{"formula": "N on O's site in amorphous In-Ga-Zn oxide (In:Ga:Zn = 10:1:1)", "case": "at an O site originally bonded to In at 2.08 Å, Zn at 2.09 Å, In at 2.11 Å, In at 2.52 Å", "xc": "HISS", "remark": "a learned potential made the glass; not checked against measurements, and a related check on crystals missed; a single hole may be bound too weakly; one site in one model; may include the glass's own relaxation", "E_c − ε(+/0) [eV]": 0.75, "E_c − ε(0/-) [eV]": 1.04, "ε(+/0) − E_v [eV]": 2.09, "ε(0/-) − E_v [eV]": 1.81}
{"formula": "perovskite-structured SrHfO₃", "case": "(110) thin film at a biaxial misfit strain of +2%, Pnma symmetry, a ≤ b in pseudocubic notation, single-domain state at 0 K, mechanically clamped", "xc": "LDA", "remark": "not checked against measurements", "orientationally averaged static dielectric constant": 32.4, "zero-frequency dielectric constant for E ⊥ film plane": 27.4, "total (electronic + ionic) dielectric constant along a": 28.4, "static dielectric constant along b": 28.4, "static dielectric tensor component ε_cc": 40.3}
{"formula": "gaseous ZrBr⁺", "case": "triplet, cation of: zirconium monobromide", "xc": "r2SCAN-D4//ωB97X-D3(BJ)", "remark": "the singlet is spin-contaminated, so the true gap is probably about twice this", "electronic energy of the singlet state with respect to the triplet state [eV]": 0.21}
{"formula": "gas-phase EI fragmentation of SnH₂(PH₃) giving [SnH₂]⁺ (a loose complex of fragments) + PH₃ + 2e⁻", "xc": "B2GP-PLYP-D3(BJ)//ωB97X-D3(BJ)", "remark": "not checked against measurements", "thermochemical reaction threshold ΔE(0 K) [eV]": 8.30}
{"formula": "adsorbed CN on Si-terminated tetragonal WSi₂(112)", "xc": "optB88-vdW//rev-vdW-DF2", "remark": "the same calculation in rev-vdW-DF2 missed its lab check", "ΔE_f (vs. CH₄(g), NH₃(g), H₂(g)) [eV]": 2.11}
{"formula": "(101̄0) 180° domain wall in R3c LiNbO₃", "case": "X wall, -3% biaxial strain perpendicular to the polar axis", "xc": "PBEsol", "remark": "not checked against measurements", "domain wall formation energy per unit area [mJ/m²]": 182, "energy barrier for domain-wall motion by one step, per unit area [mJ/m²]": 33.4, "polarization difference across the domain wall [μC/cm2]": 174.4}
{"formula": "a-Al₂O₃ (7.2 OH/nm²)", "case": "reaction O-H* + AlMe2(OiPr) → O-AlMe2* + iPrOH (AlMe2(OiPr) = isopropoxodimethylaluminium) at a full inhibitor layer of acetylacetone (enol) (bound by Hacac + OH* → C5H7O2* + H2O; 3.6 per nm²), surface cell area 1.11 nm², p = 10 Pa", "xc": "transition-state theory on ωB97M-V//r2SCAN+rVV10", "remark": "not checked against measurements; one patch of a glass that a learned potential made; the slab has a lower form; with estimated vibrations", "common logarithm of the forward reaction rate coefficient (per second, from the adsorbed state) at 250 °C": -7.2}
{"formula": "Ga in place of one Si atom in the top plane of the Si-terminated hexagonal MoSi2(10-11) surface", "xc": "rev-vdW-DF2", "remark": "this method missed its lab check on pure metals", "E_form(Ga_Si) with respect to GaH₃(g) − 3/2 H₂(g) and solid Si [eV]": -1.46, "ΔE_seg (this site minus the equivalent site at 4.5 Å depth) [eV]": -0.46}
{"formula": "wurtzite AlN with In on 16.7% of the cation sites and Y on 16.7% of the cation sites", "case": "stress-free, one quasi-random Al32In8Y8N48 cell", "xc": "r2SCAN", "remark": "not checked against measurements", "a-axis length [angstrom]": 3.295, "c lattice parameter [angstrom]": 5.217}
{"formula": "bare bixbyite-type Y₂O₃(111)", "case": "top Y atom (originally bonded to 5 O) carrying 3 Cl and 1 py (the surface has 3 H on its O atoms; py = pyridine), surface unit cell of 1.94 nm²", "xc": "r2SCAN+rVV10", "remark": "a state may be metastable", "Bader atomic charge of Y [e]": 2.17, "sum of the Bader charges of the ligands [e]": -2.39, "outward displacement of the Y atom [angstrom]": 0.84, "shortest surface bond of the Y atom [angstrom]": 2.07, "CN of Y to the surface (remaining bonds, excluding ligands)": 3}
{"formula": "the gas-phase reaction SeH(NCO) → Se + HNCO", "xc": "transition-state theory on ωB97M(2)//PBE0-D3(BJ)", "remark": "not checked against measurements; the products need a change of spin", "decadic logarithm of k∞ in s⁻¹ at a temperature of 200 °C": -6.7, "decadic logarithm of k∞ in s⁻¹ at a temperature of 300 °C": -3.2, "decadic logarithm of k∞ in s⁻¹ at a temperature of 400 °C": -0.7}
{"formula": "La-Ni-Ga compound LaNiGa₂", "sg": "Cmmm", "case": "structure optimized with r2SCAN, axes chosen so that b > c > a", "xc": "r2SCAN", "ballistic-limit conductance per cross-sectional area, current crossing the (001) plane [×10¹⁵ S/m²]": 0.660, "ballistic-limit conductance per cross-sectional area, current crossing the (100) plane [×10¹⁵ S/m²]": 0.597, "ballistic-limit conductance per cross-sectional area, current crossing the (010) plane [×10¹⁵ S/m²]": 0.235, "ballistic-limit conductance per cross-sectional area, current crossing the (110) plane [×10¹⁵ S/m²]": 0.584, "ballistic-limit conductance per cross-sectional area, current crossing the (101) plane [×10¹⁵ S/m²]": 0.649, "ballistic-limit conductance per cross-sectional area, current crossing the (011) plane [×10¹⁵ S/m²]": 0.645}
{"formula": "polar orthorhombic ZrO₂ (space group 29) with cation-site Y at 6.25% and compensating O vacancies on 1.56% of the O sublattice", "case": "(001) film, +1% biaxial strain, Zr₃₀Y₂O₆₃ SQS cell, homogeneous polarization switching via the tetragonal phase", "xc": "LDA", "remark": "the same calculation in r2SCAN+rVV10 missed its lab check; the tetragonal structure is no minimum here, so the path may pass by others; real films switch at far lower fields", "forward intrinsic coercive field (maximum-slope estimate from the switching path) [MV/cm]": 7.5, "intrinsic E_c from the steepest slope of the path (backward) [MV/cm]": 6.3}
{"formula": "atomic F adsorbed on hydroxylated monoclinic ZrO₂(001), with 7.5 bridging OH per nm²", "case": "θ = 0.93 nm⁻²", "xc": "r2SCAN+rVV10", "remark": "a bond of the surface opens", "substrate deformation energy E_def,sub [eV]": 3.17, "adsorbate-surface interaction energy E_int at the adsorbed geometry [eV]": -5.85, "nonlocal vdW term of the adsorption energy [eV]": -0.09, "change in zero-point energy upon adsorption [eV]": 0.06, "maximum adsorbate vibrational wavenumber (harmonic approximation) [cm-1]": 404}
{"formula": "amorphous oxide with a metal composition of In:Ga:Zn = 3:1:1", "case": "In atom (bonded to 6 O at 2.09 to 2.31 Å), quenched structure 4, no defects", "xc": "r2SCAN", "remark": "such values missed their lab check, which had only other elements; a learned potential made the glass; the sign means little, as η is near 1", "¹¹⁵In quadrupolar coupling constant C_Q [MHz]": 190, "electric field gradient asymmetry parameter": 0.94}
{"formula": "amorphous HfO2 with 6.7 OH per nm²", "case": "reaction O-H* + HfCl4 → O-HfCl3* + HCl at a full inhibitor layer of butylamine (bound by BuNH2 + OH* → C4H10N* + H2O; 4.2 per nm²), less one molecule per cell,, 1.19 nm² cell, gas at 10 Pa", "xc": "transition-state theory on HSE06-D3(BJ)//r2SCAN+rVV10", "remark": "not checked against measurements; an unconfirmed saddle; one patch of a glass that a learned potential made; with estimated vibrations", "Arrhenius activation energy of the surface reaction starting from the adsorbed state at 250 °C [eV]": 1.14, "common logarithm of the forward reaction rate coefficient (per second, from the adsorbed state) at 250 °C": 2.2, "lg(k_rev/s⁻¹), T = 250 °C": 11.6, "base-10 logarithm of the reactive sticking coefficient, 250 °C": 0.0}
{"formula": "scission of surface-bound COH into surface-bound OH and a carbon adatom on Ir(111)", "xc": "optB88-vdW//rev-vdW-DF2", "remark": "not checked against measurements", "reaction energy at infinite separation of the adsorbed species [eV]": 0.81}
{"formula": "bare Cu2O(111)", "case": "ordered monolayer of the carboxylic acid C13H10O2 (R-COOH → RCOO* + H*, R = biphenyl-4-yl, H* on a surface anion)", "xc": "r2SCAN+rVV10 on rev-vdW-DF2 geometries", "remark": "this kind of calculation missed its lab check; a non-stoichiometric surface may be more stable; at one density or more, not every molecule is bonded to the surface; at one density or more, protons moved, so the layer isn't quite the equation's product; at one density or more, includes a rearrangement of the surface", "more stable of the coverages 3.23 and 4.84 by energy per molecule [molecules/nm²]": 3.23}
{"formula": "gas-phase DI process e⁻ + Ru(CO)(PH₃) → 2e⁻ + Ru(CO)⁺ + PH₃", "xc": "CCSD(T)//ωB97X-D3(BJ)", "remark": "not checked against measurements; a ground state's spin is unsure", "thermochemical reaction threshold ΔE(0 K) [eV]": 8.81}
{"formula": "the reaction Mo((CH3)3CNH)((CH3)3CN)(NH)* → Mo((CH3)3CN)2(NH)* + H* on Mo/N-terminated β-Mo2N(001)", "xc": "harmonic transition-state theory on r2SCAN+rVV10//rev-vdW-DF2", "remark": "the same calculation in rev-vdW-DF2 missed its lab check on barriers", "200 °C forward rate constant, log10(k/s⁻¹)": 4.3, "300 °C forward rate constant, log10(k/s⁻¹)": 5.9, "400 °C forward rate constant, log10(k/s⁻¹)": 7.0, "log10 of the reverse rate constant in s⁻¹ at 300 °C, per site at unit coverages": 1.3}
{"formula": "surface dissociation of adsorbed O₂ to 2 adsorbed O atoms on the silicon-terminated (110) facet of Mo₃Si", "xc": "RPBE//rev-vdW-DF2", "remark": "it probably has a faster way to split", "activation energy (E_a) relative to the adsorbed reactant state [eV]": 0.03, "transition-state energy relative to the gas-phase reactant [eV]": -1.80}
{"formula": "Al(CH₂CHCH₂)(N(CH₃)₂)2/IrAl(110) (Al/Ir-terminated)", "xc": "detailed balance with unit sticking on optB88-vdW//rev-vdW-DF2", "remark": "the same calculation in rev-vdW-DF2 missed its lab check on binding energies", "log10 of the desorption rate constant in s⁻¹ at 200 °C": -16.3, "log10 of the desorption rate constant in s⁻¹ at 300 °C": -9.6, "log10 of the desorption rate constant in s⁻¹ at 400 °C": -5.0}
{"formula": "indium zinc oxide (amorphous, 1 In per 1 Zn)", "case": "Zn atom (bonded to 4 O; 2.46 Å from the defect) at interstitial H (charge -1; as H on metal; nearest metals Zn at 1.7 Å, In at 1.8 Å, Zn at 2.5 Å, In at 2.8 Å and Zn at 3.3 Å)", "xc": "r2SCAN", "remark": "such values missed their lab check; a learned potential made the glass; usually not the lowest form at this charge; the sign means little, as η is near 1", "⁶⁷Zn NMR quadrupolar coupling parameter C_Q [MHz]": -18.5, "electric field gradient asymmetry parameter": 0.93}
{"formula": "gas-phase ion-pair formation e⁻ + IrMe3 → IrMe2⁺ + CH3⁻ + e⁻", "xc": "r2SCAN-D4//ωB97X-D3(BJ)", "remark": "not checked against measurements; includes a large, rough spin-orbit shift", "thermochemical reaction threshold ΔE(0 K) [eV]": 10.57}
{"formula": "bare Mo(110)", "case": "reaction [C5H14NSi]* + TaCl5 → Cl* + [C5H14NSi]TaCl4* at a full inhibitor layer of (dimethylamino)trimethylsilane (bound by SiMe3(NMe2) → SiC5H14N* + ½ H2; 2.0 per nm²), 1.54 nm² cell, gas at 10 Pa", "xc": "transition-state theory on rev-vdW-DF2//r2SCAN+rVV10", "remark": "not checked against measurements; an upper limit; with estimated vibrations", "log10 of the site-normalized net reaction rate in s⁻¹ at 250 °C, with competing channels neglected": 4.1, "log10 of the site-normalized net reaction rate in s⁻¹ at 400 °C, with competing channels neglected": 4.0, "log10 of the site-normalized net reaction rate in s⁻¹ at 550 °C, with competing channels neglected": 1.7}
{"formula": "a-InGaZnO₄ (low density, 5.53 g/cc)", "case": "Zn atom (bonded to 3 O; to 4 O without the defect; 3.14 Å from the defect) at an O vacancy (charge +2; the missing O was bonded to 2 In and 1 Ga; nearest metals In at 2.4 Å, In at 2.5 Å, Ga at 2.9 Å, Ga at 3.0 Å and Zn at 3.1 Å)", "xc": "r2SCAN", "remark": "such values missed their lab check; a learned potential made the glass", "⁶⁷Zn NMR quadrupolar coupling parameter C_Q [MHz]": 51.8, "electric field gradient asymmetry parameter": 0.66}
{"formula": "SiO₂ on (110)-oriented Si", "case": "Si dangling bond (backed by three Si, a centre of the Pb family) near the interface, 0.8 Å from interface 2 on the Si side", "xc": "HSE06", "remark": "one site in one model", "total spin magnetic moment (q = +1) [Bohr magnetons]": 0.00, "distance from the Si atom to its nearest bonded neighbour, Si, charge state +1 [angstrom]": 2.315, "IAO partial charge on Si (charge state +1) [e]": 0.15}
{"formula": "perfect crystal of hcp Ru", "case": "T = 0 K, pulled ⊥ (101̄2), fixed transverse lattice, no shear, minimal cell (no slip possible), σ > 0 in tension", "xc": "RPBE", "normal component of stress at 14.25% extension [GPa]": 35.4, "normal component of stress at 15% extension [GPa]": 35.1, "normal component of stress at 18% extension [GPa]": 33.5, "normal component of stress at 21% extension [GPa]": 32.8}
{"formula": "wurtzite GaN", "sg": "P63mc", "case": "Cr on Ga's site", "xc": "r2SCAN with HSE06 band edges", "remark": "this method missed its lab check on levels", "zero-phonon line for hole capture in charge state 0 [eV]": 2.37, "relaxation energy for hole capture in charge state 0 [eV]": 0.59, "mean energy of the phonons coupled to hole capture by a centre of charge 0 [meV]": 76, "HR factor S, lower limit (h⁺ capture, charge state 0)": 7.8, "classical hole capture barrier (q = 0) [eV]": 1.33, "emission FWHM at 300 K for hole capture in charge state 0 [eV]": 0.53}
{"formula": "an O vacancy near the interface of amorphous Al2O3 on amorphous InGa3Zn2O8", "case": "1.7 Å into the amorphous InGa3Zn2O8 from interface 2, total charge 0, reaction: the O vacancy + H2 → 2 H on its cations", "xc": "HISS", "remark": "one path at one site in one model; an end point may not be fully relaxed; not checked against measurements", "forward activation energy [eV]": 1.22, "reverse barrier [eV]": 1.45, "reaction energy, ΔE [eV]": -0.23}
{"formula": "amorphous oxide with a metal composition of In:Ga:Zn = 2:1:1", "case": "O atom (neighbours Ga at 1.97 Å (which has 4 O), In at 2.19 Å (5 O), In at 2.24 Å (6 O), In at 2.34 Å (6 O)), melt-quench model no. 2, without defects, 1 eV smearing, energy calibration from the experimental ZnO peak position", "xc": "r2SCAN with half a core hole", "remark": "not checked against measurements; a learned potential made the glass", "O K-edge XAS peak cross-section (1st of 3 peaks) [Mb]": 1.04, "O K-edge absorption cross section at the 2nd of 3 peaks [Mb]": 1.27, "oxygen K-edge X-ray absorption cross section at peak 3 of 3 [Mb]": 0.52}
{"formula": "α-cristobalite SiO₂(101) surface with 4.9 Cl atoms per nm²", "case": "reaction HfCl4 → HfCl3* + Cl* (opening one of the surface's Si-O bonds), 1.63 nm² surface unit cell", "xc": "r2SCAN+rVV10", "net Bader charge of the reacting Si atom at the TS [e]": 3.26, "net Bader charge of the reacting O atom at the TS [e]": -1.55, "net Bader charge of the reacting Hf atom at the TS [e]": 2.46, "net Bader charge of the reacting Cl atom at the TS [e]": -0.74}